Computed values

At the r²SCAN+rVV10 level, AlP(100) (F-43m) covered by TiP2S6(100) (Fdd2) shows an ideal work of separation (W_sep) of 0.64 J/m2, a shortest film–substrate distance of 2.16 Å and a dipole-induced potential shift at the interface of 0.16 eV.
At the r²SCAN+rVV10 level, SnTe(110) (Fm-3m) covered by LaAlO3(10-14) (R-3c) shows an ideal work of separation (W_sep) of 0.61 J/m2, a shortest film–substrate distance of 2.18 Å and a dipole-induced potential shift at the interface of -0.57 eV.
At the r²SCAN+rVV10 level, Ni2Si(100) (Pnma) covered by MoSi2(001) (I4/mmm) shows an ideal work of separation (W_sep) of 4.28 J/m2, a shortest film–substrate distance of 2.19 Å and a contact potential of 0.02 eV.
According to r²SCAN+rVV10, Pm-3m NdZn(100) on Fm-3m TiN(100) has an ideal work of separation (W_sep) of 1.60 J/m2, a shortest film–substrate distance of 2.52 Å and a contact potential of 0.08 eV.
According to r²SCAN+rVV10, Fm-3m Co2MnSi(110) on Cmcm NiB(111) has an ideal work of separation (W_sep) of 3.68 J/m2, a shortest film–substrate distance of 1.98 Å and a contact potential of -0.57 eV.
At the r²SCAN+rVV10 level, MoS2(0001) (P63/mmc) covered by GeO2(110) (P42/mnm) shows an ideal work of separation (W_sep) of 0.34 J/m2, a shortest film–substrate distance of 2.92 Å and a dipole-induced potential shift at the interface of -0.08 eV.
According to r²SCAN+rVV10, ScNiSb(110) (F-43m) covered by Ti5Si3(10-10) (P63/mcm) (remark: this method failed a lab check: work of separation) has an ideal work of separation (W_sep) of 2.96 J/m2.
At the r²SCAN+rVV10 level, a Cu(111)/anti-rutile-type Ti2N(101) stack shows a separation work of 2.84 J/m2, an adhesion work (no more than twice the surface energy of the metal) of 2.84 J/m2, a Young contact angle θ_Y of 58 degrees and a film–substrate separation of 2.06 Å.